DFT results

formula & method & remark & adatom–Ru bond length (shortest) at the lowest-barrier diffusion transition state [Å] & h$_{TS}$ of the easiest hop (zero at the clean surface's outermost atom) [Å] & Bader charge at the transition state of the lowest-barrier hop [e] & absolute Hirshfeld spin moment of the adatom at the saddle point of the easiest hop [μB] \\
\hline
single Ti atom adsorbed on Ru(0001) at a biaxial strain of −1.5% & r2SCAN+rVV10 & - & 2.29 & 1.83 & 1.13 & 0.00 \\
single Cu adatom on one layer of pseudomorphic Ru on W(110) & GGA-PBEsol & the clean slab's structure differs between functionals; the added element's arrangement is assumed & 2.43 & 1.92 & -0.02 & 0.00 \\